{"compound": "AlKMo2O8", "space_group": "P-3m1", "system": "(10-10) surface, 9.7 Å slab", "method": "DFT (r2SCAN)", "remark": "doubtful: it includes the strain energy of another functional's geometry", "surface energy [J/m2]": 2.1}
{"compound": "wurtzite AlSb", "space_group": "P6_3mc", "system": "(11-20) surface, 6.6 Å slab", "method": "DFT (PBE)", "surface energy [J/m2]": 0.5}
{"compound": "InMo3Se3", "space_group": "P6_3/m", "system": "(0001) surface, 8.9 Å slab", "method": "DFT (r2SCAN)", "remark": "doubtful: it includes the strain energy of another functional's geometry", "surface energy [J/m2]": 0.9}
{"compound": "MoSi2-type AlAu2", "space_group": "I4/mmm", "system": "(001) surface, 4.4 Å slab", "method": "DFT (PBEsol)", "surface energy [J/m2]": 1.3}